{"compound": "initially clean cubic TaN(100) after adsorption of 5.2 Cl atoms per nm²", "system": "removal of one surface atom as TaCl(g), 0.77 nm² slab cell", "method": "r2SCAN+rVV10", "remark": "not checked against measurements; an upper bound; r2SCAN+rVV10's magnetism here may be an artefact; the starting surface has a lower form", "removal energy (at the easiest site found, with any ligands taken from the surface) [eV]": 8.38}
{"compound": "β-Si3N4(0001) surface with initial F and NH coverages of 6.0 and 6.0 nm⁻², respectively, after uptake of 4.0 HF per nm²", "system": "removal of one surface atom as NH3(g), 1.50 nm² slab cell", "method": "r2SCAN+rVV10", "remark": "not checked against measurements; a rebuilt layer, which a real surface needn't reach; an upper bound", "removal energy (at the easiest site found, with any ligands taken from the surface) [eV]": 1.15}
{"compound": "N-covered NiAl(110) at a coverage of 17.3 N atoms/nm², starting from the clean surface", "system": "removal of one surface atom as Ni(g), 0.92 nm² slab cell", "method": "RPBE//r2SCAN+rVV10", "remark": "not checked against measurements; a rebuilt layer, which a real surface needn't reach; an upper bound", "removal energy (at the easiest site found, with any ligands taken from the surface) [eV]": 4.13}
{"compound": "initially bare Pd(110), after adsorbing 18.7 Cl per nm²", "system": "removal of one surface atom as Pd(g), 0.86 nm² cell", "method": "RPBE//r2SCAN+rVV10", "remark": "not checked against measurements; a rebuilt layer, which a real surface needn't reach; an upper bound; its electronic state is in doubt; r2SCAN+rVV10's magnetism here may be an artefact", "removal energy (at the easiest site found, with any ligands taken from the surface) [eV]": 2.87}
{"compound": "fully Si–OH terminated 4H-SiC(0001) (one OH per top Si) after F replaces 1.0 × 10¹⁴ OH per cm²", "system": "removal of one surface atom as SiF(g), 0.98 nm² slab cell", "method": "RPBE//r2SCAN+rVV10", "remark": "not checked against measurements; an upper bound; on the hexagonally stacked one of this polytype's two terraces; the starting surface has a lower form", "removal energy (at the easiest site found, with any ligands taken from the surface) [eV]": 8.38}
{"compound": "H-terminated Si(100)-(2×1), one H per dimer atom, after substituting Br for 3.4 H per nm²", "system": "removal of one surface atom as SiBr2(g), 1.18 nm² slab cell", "method": "RPBE//r2SCAN+rVV10", "remark": "not checked against measurements; an upper bound", "removal energy (at the easiest site found, with any ligands taken from the surface) [eV]": 4.72}
{"compound": "H-capped Si0.5Ge0.5(100)-(2×1) (one H per dimer atom) after uptake of 3.3 HF per nm²", "system": "removal of one surface atom as SiF3(g), 1.23 nm² slab cell", "method": "r2SCAN+rVV10", "remark": "not checked against measurements; a rebuilt layer, which a real surface needn't reach; an upper bound; one random arrangement of the alloy", "removal energy (at the easiest site found, with any ligands taken from the surface) [eV]": 3.08}
{"compound": "F-covered InP(110) at a coverage of 4.1 F atoms/nm², starting from the clean surface", "system": "removal of one surface atom as InF3(g), 1.47 nm² slab cell", "method": "RPBE//r2SCAN+rVV10", "remark": "not checked against measurements; a rebuilt layer, which a real surface needn't reach; an upper bound", "removal energy (at the easiest site found, with any ligands taken from the surface) [eV]": 2.83}